Crystal & Space group & Case & Method & QTAIM charge of the K atom with the defect in the -1 charge state [e] \\
\hline
ordered Mg$_{0.5}$Zn$_{0.5}$O & Pmc2$_1$ & substitutional K on the Zn site, ordered alloy & DFT-r2SCAN & 0.76 \\